Computed values

HfAsSe [P4/nmm] by r2SCAN+rVV10, with faces that a learned potential relaxed and DFT didn't => 5 nm particle formation energy from slabs optimized with a machine learning potential rather than DFT -0.959 eV per atom